r2SCAN+rVV10 gives the reaction H(g) + F* → HF(g) (abstraction by a radical) at a surface Ge atom on F/Ge(111) (surface supercell of 1.25 nm²) a R(H-F) in the transition-state geometry, new bond of 1.44 Å, a transition-state interatomic distance of the Ge–F bond broken in the reaction of 1.84 Å and a νi(TS), lower bound of 1042 cm⁻¹.